Calculated properties

At the r²SCAN+rVV10 level, Sn5O6 in P2_1/c, No. 14 (300 K) shows a lattice thermal conductivity κ_L of an individual 100 nm crystallite along the a axis of 0.77 W/m·K, a lattice thermal conductivity along the b axis within a single 100 nm grain of 3.2 W/m·K and a single-grain lattice thermal conductivity κ_l (c axis, 100 nm grain) of 4.2 W/m·K.